DFT results

[GFN1-xTB (tight binding)] ε-titanium monoxide, +4.5% biaxial strain in the (0001) plane, other dimensions held: electronic DOS in a window of about ±0.2 eV centered on the Fermi energy = 1.159 states/eV per atom, strain-induced change in total energy = 47.30 meV/atom, mean in-plane stress σ∥ (positive = tensile) = 13.97 GPa
[LAK] CsLiTeBr₅Cl (P1) (remark: doubtful): hole conductivity effective mass (directional harmonic mean) = 7.185 m_e
[DFT-PBEsol] In₅GaP₅As (Pmm2), on the lattice of In5GaP5Sb: computed Eg = 0.24 eV
[DFT-PBEsol] ScPdGa (P-6m2): direction-averaged ρλ = 12.71 10⁻¹⁶ Ω m², product of resistivity and electron mean free path in the ab plane = 16.45 10⁻¹⁶ Ω m², ρλ along the c-axis = 8.739 10⁻¹⁶ Ω m², Poisson's ratio from the Hill-averaged bulk and shear moduli = 0.333, longitudinal wave velocity of the polycrystalline aggregate = 4.845 km s⁻¹, vt (polycrystal) = 2.424 km s⁻¹
[DFT-PBEsol] LaSc₂In₂N₅ (C2/m): volume = 13.1 Å³ per atom
[SevenNet-0+D3(BJ) (machine-learned potential)] LaBiSc₂O₆ (Imm2) (remark: without LO-TO splitting): top zone-centre optical mode = 656 cm^-1
[AM05] SrAu₂SiSSe₃ (P1): hole conductivity effective mass (directional harmonic mean) = 0.427 m_e
[PET-MAD-S 1.6 (machine-learned potential)] SrNiBr₆ (R3̄m): arithmetic mean of the Voigt and Reuss shear moduli = 7.07 GPa, modulus of elasticity (Hill average) = 18.69 GPa, C11 = 15.61 GPa, C12 = 11.03 GPa, C13 = 18.35 GPa, C33 = 71.44 GPa